Crystal	Symmetry	System	Theory	Surface energy σ [J/m2]
FeWN2(10-14) surface	No. 194	N termination above N and Fe2W2	r²SCAN	2.35